{"compound": "a-SiO2 slab with 4.1 surface OH per nm²", "system": "reaction O-H* + RuO4 → O-RuO3(OH)*, 10 Pa gas pressure, 1.45 nm² cell", "method": "transition-state theory on r2SCAN+rVV10", "remark": "this method missed its lab check on sticking probabilities; one patch of a glass that a learned potential made; the product can fall back, so it assumes a further step that takes 1 s; the slab has a lower form", "log10 of the net rate per site in s⁻¹, ignoring competing reactions (150 °C)": -19.1, "log10 of the net rate per site in s⁻¹, ignoring competing reactions (250 °C)": -17.8, "log10 of the net rate per site in s⁻¹, ignoring competing reactions (350 °C)": -16.9, "log10 of the net rate per site in s⁻¹, ignoring competing reactions (450 °C)": -16.2}